Calculated properties

With DFT (r2SCAN), we obtain for Ru2ZnO6 (space group #136) a formation energy of -1.2 eV/atom.
With optB86b-vdW, we obtain for Ir2Be (space group R-3m) a formation energy of -0.2 eV/atom.
With r2SCAN+rVV10, we obtain for AlFe2Mn4Si (space group #115) a volume of 12 Å³/atom.
Calculations on NaPdSn2F11 (space group C2/m) with DFT (r2SCAN) yield a volume of 14 Å³/atom.